RuPdNi<sub>2</sub>Si<sub>4</sub> (space group Pm, no. 6); DFT-PBEsol; shortest Ni nearest-neighbour distance: 2.319 Å; longest Ni bond length in the first coordination shell: 2.443 Å
wurtzite HgSe (space group P63mc), on the lattice of CdSe; LAK; calculated energy band gap: 0.0 eV [observed: unstrained HgSe (F-43m): band gap = 0.0 eV (zero-gap material)]